a-InGaZnO$_4$ obtained at a quenching rate of 270 K ps⁻¹, Ga atom (bonded to 5 O; 3.94 Å from the defect) at an O vacancy holding two H (charge +2; as one H on metal and a hydroxyl; the missing O was bonded to 3 Zn; nearest metals Zn at 1.8 Å, Zn at 2.2 Å, Zn at 2.5 Å, Zn at 3.2 Å and In at 3.7 Å) by DFT-r2SCAN (remark: not checked against measurements; a learned potential made the glass; without the cell's charged background, about 0.2 eV higher per unit of positive charge; with the core hole its sign may differ) → initial-state Ga 1s binding-energy shift (relative to its element's mean in the defect-free film) 0.28 eV, initial-state Ga 1s binding-energy shift (relative to the same atom without the defect) 0.14 eV